First-principles data

Zr3Si3N8 (R-3m) by DFT (PBE) -> mean atomic volume 11.2 Å³ per atom